Ti at the Σ5 (310)[001] symmetric tilt grain boundary in fcc Cu, substituting for Cu 2.1 Å from the boundary plane, one solute atom per 0.81 nm² by DFT (r2SCAN) (remark: this method missed its lab check) → energy of the segregated solute minus that of the solute on a substitutional site in bulk Cu -0.21 eV